Calculations on Sr$_{Al}$ in monoclinic YAl$_{3}$N$_{4}$ (space group Cm) (ordered alloy, Wyckoff position 2a, coordinated by 4 N at an average distance of 1.96 Å) with HSE06 yield a Sr–N nearest-neighbour bond length for charge +1 of 2.36 Å, a Sr off-site displacement, q = +1 of 0.35 Å, a Sr–N nearest-neighbour bond length for charge 0 of 2.38 Å, a Sr off-site displacement, q = 0 of 0.13 Å, a Sr–N nearest-neighbour bond length for charge -1 of 2.38 Å and a Sr off-site displacement, q = -1 of 0.05 Å.